DFT results

LAK on r2SCAN geometries gives an O atom (bonded to 3 In and 1 Zn; 2.62 Å from the defect) at interstitial H (charge -1; as H on metal; nearest metals Ga at 1.6 Å, In at 2.1 Å, In at 2.7 Å, Zn at 3.3 Å and In at 3.4 Å) in amorphous InGaZnO4 (a-InGaZnO4) (remark: such values missed their lab check; a learned potential made the glass; usually not the lowest form at this charge) an oxygen-17 quadrupolar coupling C_Q of 2.58 MHz. r2SCAN+rVV10 predicts that the reaction O-H* + Si2H6 → O-SiH2(SiH3)* + H2 (first ligand exchange) on α-cristobalite SiO2(101) with 4.9 single silanols per nm² (1.63 nm² cell) (remark: not checked against measurements) has an energy change on reactant adsorption (adsorbed minus separated) of -0.35 eV, a ΔE_rxn (separated reactants → separated products) of -0.93 eV, a reaction energy ΔE_r before product desorption, referenced to the separated reactants of -0.99 eV and a gaseous product desorption energy of 0.06 eV.